amorphous In-Ga-Zn-O (In:Ga:Zn = 1:3:6), O atom (bonded to 1 Ga and 2 Zn; 3.43 Å from the defect) at interstitial H (charge -1; as a hydroxyl; nearest metals Zn at 2.5 Å, Zn at 2.5 Å, Zn at 2.6 Å, Zn at 2.8 Å and Zn at 3.0 Å) by r²SCAN (remark: not checked against measurements; a learned potential made the glass; it may ionize in a larger cell; metals trap two of the electrons, and in HSE06 such forms are almost never as stable as charge +1; without the cell's charged background, about 0.2 eV higher per unit of positive charge; with the core hole its sign may differ) → O 1s binding energy shift in the initial-state approximation, relative to the O mean in the pristine film -0.17 eV, ΔE$_B$(O 1s, initial state) with respect to the same site in the defect-free cell -0.38 eV
wurtzite AlN with Zn on 4.17% of the cation sites and Ti on 4.17% of the cation sites, stress-free, one quasi-random Al44Zn2Ti2N48 cell, single domain by r²SCAN+rVV10 (remark: not checked against measurements) → piezoelectric stress constant e33 1.54 C/m², piezoelectric stress constant e31 -0.58 C/m², piezoelectric stress constant e15 -0.29 C/m², e31,f piezoelectric coefficient of a substrate-clamped film -1.06 C/m²
amorphous InGaZnO4 (cooled at 270 K/ps), O vacancy (charge +1; the missing O was bonded to 1 In, 1 Ga and 2 Zn; nearest metals Ga at 1.9 Å, In at 2.2 Å, Zn at 2.4 Å, Zn at 2.6 Å and Ga at 3.4 Å) by LAK on r²SCAN geometries (remark: not checked against measurements; a learned potential made the glass; this form is never the stable one in HSE06) → standard deviation of the full EPR spectrum due to In, Ga and H hyperfine splittings 91.0 mT, rms EPR linewidth ΔB$_{rms}$ (whole pattern, In, Ga and H hyperfine structure, top-contributing nucleus left out) 30.5 mT, spin PR (fraction of the ~170-atom supercell) 0.040
the gas-phase dissociative electron attachment e⁻ + SiMe3(NiPr2) → SiMe2(NiPr2) + CH3⁻ by PBE0-D3(BJ)//ωB97X-D3(BJ) (remark: not checked against measurements) → thermodynamic threshold (T = 0 K) 3.77 eV
monoclinic P21/c HfO$_2$ with 6.25% cation-site La doping and 1.56% of O sites vacant for charge compensation, epitaxially strained to the (001) plane of the polar phase at +2% biaxial strain, in its own lowest-energy orientation, single Hf$_{30}$La$_2$O$_{63}$ SQS by PBEsol (remark: not checked against measurements) → pseudocubic lattice parameter, shortest axis 5.145 angstrom, intermediate pseudo-cubic cell parameter 5.147 angstrom, largest of the three pseudocubic cell lengths 5.364 angstrom
amorphous In-Ga-Zn oxide (In:Ga:Zn = 5:1:3), In atom (bonded to 6 O at 2.04 to 2.30 Å), defect-free, quenched sample 2 by r²SCAN with semicore states (remark: such values missed their lab check, which had only other elements; a learned potential made the glass) → ¹¹⁵In quadrupolar coupling constant C_Q -218 MHz
the aqueous cleavage of the P-O bond of PH(O)(OCH2CH3)-OCH2CH3 by acid hydrolysis with H3O⁺, 3 further explicit waters, etchant at 1 mol/L, associative path by DLPNO-CCSD(T)/CBS//B3LYP-D4 plus ωB97M-V/SMD solvation (remark: this method missed its lab check; a lower path may exist; probably too high, as the hydronium must stay beside the bond) → overall free-energy barrier ΔG‡ (25 °C, largest climb from the reactants or any earlier minimum) 122.3 kJ mol⁻¹, base-10 logarithm of the per-bond Eyring rate in s⁻¹ at 25 °C and an etchant concentration of 1 mol L⁻¹ -8.6
w-AlN(0001) capacitor (Rh(110) electrodes, shorted, V = 0), 8 cation monolayers numbered in the direction of the polarization, single-domain state, abrupt contacts to face-centred cubic Rh strained onto the film by r²SCAN+rVV10 (remark: not checked against measurements) → N(E$_F$) in cation plane 7 0.0057 per eV per cation, N(E$_F$) in cation plane 8 0.014 per eV per cation